{"formula": "SiHCl₂ on the Ni-terminated (100) surface of δ-Ni₂Si (axes b < a < c) bearing 2.9 CH₂CHCH₂ species per nm²", "case": "simulation cell of 1.05 nm² in the surface plane", "xc": "rev-vdW-DF2", "shortest Si–Ni bond length between adsorbate and surface [angstrom]": 2.22, "d(Cl–Si) in the adsorbate [angstrom]": 2.12, "d(Si–H) in the adsorbate [angstrom]": 1.50}